First-principles data

CuPt-ordered GaInSb2 / DFT-PBEsol / formation energy from the elements: -0.1 eV atom⁻¹
WMo2N3 in P-3m1 / BLYP (remark: doubtful: it includes the strain energy of another functional's geometry) / formation energy from the elements: -0.2 eV atom⁻¹
cubic potassium hexabromostannate(IV) in Fm-3m, +1.5% biaxial strain in the (001) plane / MACE-MPA-0+D3(BJ) (machine-learned potential) / strain energy per atom: 0.644 meV/atom / average in-plane stress (tensile positive): 0.215 GPa
Co3Cu3Fe2 in P4mm, +3.6% biaxial strain in the (001) plane / EAM (force field) / average volume per atom: 12 Å³/atom
O8P2Te in Pnnm, started as Pnnm / DFT (LDA) (remark: doubtful: it includes the strain energy of another functional's geometry) / formation energy from the elements: -1.8 eV atom⁻¹
GeO6Sb2 in R3 / DFT-PBEsol / θ_D from the mean sound velocity: 342.2 K
AlCInO in P3m1, +2.4% biaxial strain in the (0001) plane / WC (remark: doubtful: the average over energy may be far from the value at the Fermi level itself, and can even change the other way) / density of states N(E) averaged over approximately E_F ± 0.2 eV: 0.137 states/eV per atom
TaVMo2Se8, sheet / DFT-PBE / WF: 5.4 eV
GaAlP2 in P-4m2 / DFT-PBEsol / elastic constant C33: 131.1 GPa / elastic constant C44: 62.88 GPa
high quartz (silicon dioxide) / HSE06@PBE / theoretical E_g: 7.5 eV; vs observed: SiO2 (amorphous, fused silica): band gap 9.0 eV (298 K)
CMg3O in Cmme, at 4 GPa / DFT (LDA) / average volume per atom: 13 Å³/atom
LiCuS in P63/mmc, +3% biaxial strain in the (0001) plane, other dimensions held / DFT-r2SCAN / theoretical E_g: 1.0 eV; vs observed: LiCuS (phase not stated): optical gap 2.5 eV (assuming forbidden direct transition, sputtered film, optical transmission and reflection)